DFT results

According to DD-RSH-CAM, a silicon-on-selenium substitution in 2H-MoSe₂ has a distance from the Si atom to its nearest neighbour, Mo (charge 0) of 2.37 Å and a displacement of the Si atom from the lattice site (charge 0) of 0.39 Å.